## Ti4C2SnP (P-6m2)
r2SCAN results
electronic DOS in a window of about ±0.2 eV centered on the Fermi energy: 0.320 states/eV per atom

## MgRh2NiC (P4/mmm), biaxially strained by -1.6% in the (110) plane
WC results
electronic DOS in a window of about ±0.2 eV centered on the Fermi energy: 0.275 states/eV per atom
elastic strain energy: 7.222 meV per atom
average in-plane stress (tensile positive): -5.866 GPa

## TiRuAl (Cmcm)
TM results
electronic DOS in a window of about ±0.2 eV centered on the Fermi energy: 0.630 states/eV per atom

## Nb3Sc2Zn (P4/mmm), in the Zr3Sc2Zn lattice
PBEsol results
electronic DOS in a window of about ±0.2 eV centered on the Fermi energy: 1.145 states/eV per atom

## LiZrSe2 (P-3m1), +0.75% uniaxial strain along [0001]
HSE06 results
electronic DOS in a window of about ±0.2 eV centered on the Fermi energy: 0.352 states/eV per atom
Fermi velocity averaged over the Fermi surface: 5.949 10⁵ m/s
elastic strain energy: 0.309 meV per atom
applied uniaxial stress (σ > 0 for tension): 0.630 GPa

## Pd4Au (Immm)
r2SCAN results
electronic DOS in a window of about ±0.2 eV centered on the Fermi energy: 1.731 states/eV per atom

## V5In (Cmmm)
r2SCAN+SOC results
electronic DOS in a window of about ±0.2 eV centered on the Fermi energy: 0.747 states/eV per atom

## ordered CaHf0.5Zr0.5Sb0.5P1.5 (Pm), at a pressure of 4 GPa
HSE06 results
electronic DOS in a window of about ±0.2 eV centered on the Fermi energy: 0.112 states/eV per atom

## ordered Hf0.5Ti0.5Al3 (P-6m2)
LDA (VWN) results
electronic DOS in a window of about ±0.2 eV centered on the Fermi energy: 0.587 states/eV per atom

## Sr2PdAg (P4/mmm)
HSE06 results
electronic DOS in a window of about ±0.2 eV centered on the Fermi energy: 0.395 states/eV per atom
Fermi velocity averaged over the Fermi surface: 7.044 10⁵ m/s
VRH shear modulus G: 15.73 GPa
Young's modulus (Voigt–Reuss–Hill average): 40.62 GPa
c11: 58.10 GPa
c12: 21.01 GPa

## MnFe5 (F-43m), at a pressure of 5 GPa
PBEsol results
electronic DOS in a window of about ±0.2 eV centered on the Fermi energy: 1.009 states/eV per atom
spin polarisation near the Fermi level: 17.53 %
maximum spin magnetic moment on a single atom: 3.231 μB

## TiZr3Mo2C3 (P3m1)
HSE06 results
electronic DOS in a window of about ±0.2 eV centered on the Fermi energy: 0.593 states/eV per atom

## Zr2ReRh (P4/mmm)
PBEsol results
electronic DOS in a window of about ±0.2 eV centered on the Fermi energy: 0.294 states/eV per atom
VRH shear modulus G: 79.32 GPa
Young's modulus (Voigt–Reuss–Hill average): 209.7 GPa
c11: 333.7 GPa
c12: 138.4 GPa
c13: 124.5 GPa

## TaNb2 (Cmcm)
r2SCAN+SOC results
electronic DOS in a window of about ±0.2 eV centered on the Fermi energy: 1.414 states/eV per atom

## bcc V
vdW-DF3-opt1 results
electronic DOS in a window of about ±0.2 eV centered on the Fermi energy: 1.758 states/eV per atom
Fermi velocity averaged over the Fermi surface: 4.045 10⁵ m/s

## CdLa3Y2 (P4/mmm)
r2SCAN results
electronic DOS in a window of about ±0.2 eV centered on the Fermi energy: 1.387 states/eV per atom
intraband plasma frequency ωp (isotropic average): 3.014 eV
ab-plane unscreened plasma frequency: 3.501 eV
Drude plasma frequency for light polarized along c: 1.653 eV
ρ0λ averaged over transport directions: 16.33 10⁻¹⁶ Ω m²
ρ0λ within the basal plane: 12.78 10⁻¹⁶ Ω m²

## PtAl7 (C2/m)
PBEsol results
electronic DOS in a window of about ±0.2 eV centered on the Fermi energy: 0.335 states/eV per atom
VRH shear modulus G: 45.38 GPa
Young's modulus (Voigt–Reuss–Hill average): 119.7 GPa
Voigt-Reuss-Hill Poisson ratio ν_VRH: 0.319
polycrystalline longitudinal sound velocity: 5.752 km/s
S-wave velocity of the polycrystalline material: 2.965 km/s

## Ir2RhZn (Pmm2)
PBEsol results
electronic DOS in a window of about ±0.2 eV centered on the Fermi energy: 0.869 states/eV per atom
Fermi velocity averaged over the Fermi surface: 3.426 10⁵ m/s
VRH shear modulus G: 119.1 GPa
Young's modulus (Voigt–Reuss–Hill average): 312.7 GPa
intraband plasma frequency ωp (isotropic average): 5.143 eV
ρ0λ averaged over transport directions: 8.441 10⁻¹⁶ Ω m²

## Zr2MgIn (I4/mmm)
HSE06 results
electronic DOS in a window of about ±0.2 eV centered on the Fermi energy: 0.722 states/eV per atom
Fermi velocity averaged over the Fermi surface: 4.667 10⁵ m/s

## Y2PdAuAl4 (Amm2)
OFR2 results
electronic DOS in a window of about ±0.2 eV centered on the Fermi energy: 0.256 states/eV per atom

## NbAuIn2 (P4/mmm)
PBEsol results
electronic DOS in a window of about ±0.2 eV centered on the Fermi energy: 0.414 states/eV per atom
Fermi velocity averaged over the Fermi surface: 4.283 10⁵ m/s
VRH shear modulus G: 52.91 GPa
Young's modulus (Voigt–Reuss–Hill average): 140.1 GPa
c11: 184.2 GPa
c12: 108.9 GPa

## ordered ZnGa0.5Al0.5 (C2/m), at a pressure of 12 GPa
AM05 results
electronic DOS in a window of about ±0.2 eV centered on the Fermi energy: 0.281 states/eV per atom
Fermi velocity averaged over the Fermi surface: 13.84 10⁵ m/s

## Mg2ScCu (P4mm)
SCAN+rVV10 results
electronic DOS in a window of about ±0.2 eV centered on the Fermi energy: 0.512 states/eV per atom

## ZnCd2 (Fm-3m), in the ZnSn2 lattice
optB88-vdW results
remark: doubtful
electronic DOS in a window of about ±0.2 eV centered on the Fermi energy: 0.427 states/eV per atom
Fermi velocity averaged over the Fermi surface: 10.97 10⁵ m/s

## RbSnTe2F (P2_1/m), in the RbSnSe2F lattice
WC results
electronic DOS in a window of about ±0.2 eV centered on the Fermi energy: 0.247 states/eV per atom

## CdHf3N4 (Pm-3m)
r2SCAN results
electronic DOS in a window of about ±0.2 eV centered on the Fermi energy: 0.155 states/eV per atom

## HfZrO (P3m1), +2.4% shear strain between [0001] and [1-100]
LDA results
electronic DOS in a window of about ±0.2 eV centered on the Fermi energy: 0.298 states/eV per atom
Fermi velocity averaged over the Fermi surface: 4.974 10⁵ m/s
elastic strain energy: 2.708 meV per atom
shearing stress: 2.397 GPa

## Pd5Ag2Cu (I4/mmm)
BEEF-vdW results
remark: doubtful
electronic DOS in a window of about ±0.2 eV centered on the Fermi energy: 0.741 states/eV per atom

## Ta5V (P4/mmm)
rev-vdW-DF2 results
electronic DOS in a window of about ±0.2 eV centered on the Fermi energy: 1.477 states/eV per atom

## Sc2PdAg (P4/mmm)
r2SCAN results
electronic DOS in a window of about ±0.2 eV centered on the Fermi energy: 0.753 states/eV per atom
Fermi velocity averaged over the Fermi surface: 5.076 10⁵ m/s
intraband plasma frequency ωp (isotropic average): 6.102 eV
ab-plane unscreened plasma frequency: 6.140 eV
Drude plasma frequency for light polarized along c: 6.025 eV
ρ0λ averaged over transport directions: 8.089 10⁻¹⁶ Ω m²

## Zn2CdAl2 (I4/mmm)
PBEsol results
electronic DOS in a window of about ±0.2 eV centered on the Fermi energy: 0.355 states/eV per atom
intraband plasma frequency ωp (isotropic average): 8.215 eV
ab-plane unscreened plasma frequency: 8.941 eV
ρ0λ averaged over transport directions: 8.482 10⁻¹⁶ Ω m²
ρ0λ within the basal plane: 7.505 10⁻¹⁶ Ω m²
product of resistivity and electron mean free path along the c direction: 11.47 10⁻¹⁶ Ω m²

## MgCuZn2Se4 (I-42m)
MS0 results
remark: doubtful: the average over energy may be far from the value at the Fermi level itself, and can even change the other way
electronic DOS in a window of about ±0.2 eV centered on the Fermi energy: 0.658 states/eV per atom